HfO2 [Pca21], F on O's site next to N on O's site, charge +1, spin 1/2, on the O site with 3 Hf at a mean 2.10 Å and the O site with 3 Hf at a mean 2.10 Å, about C1 symmetry, nucleus: Hf with 6 O at 2.03 to 2.28 Å and 1 N at 2.20 Å, 2.2 Å from the atom with the most spin
functional: DFT-HSE06
remark: the electron may be partly the host's own; the isotropic part lacks core polarization
¹⁷⁷Hf principal hyperfine coupling constant (smallest in magnitude): -19.6 MHz
hafnium-177 hyperfine interaction tensor eigenvalue with the middle absolute value: -20.2 MHz
¹⁷⁷Hf A-tensor eigenvalue of largest magnitude: -21.2 MHz